When an H atom (neighbours Ga at 1.67 Å (which has 3 O), Zn at 1.77 Å (3 O); nearest O at 2.67 and 2.73 Å) at an O vacancy holding one H (charge +1; as H on metal; the missing O was bonded to 2 In, 1 Ga and 1 Zn; nearest metals Ga at 1.7 Å, Zn at 2.0 Å, In at 2.6 Å, In at 2.9 Å and Ga at 3.2 Å) in InGaZnO4 in a low-density amorphous state at 5.53 g/cm³ is calculated with r2SCAN (remark: such values missed their lab check, which had only other elements; a learned potential made the glass), the electric quadrupole coupling constant C_Q of the ²H nucleus is 0.075 MHz and the EFG asymmetry parameter η is 0.07.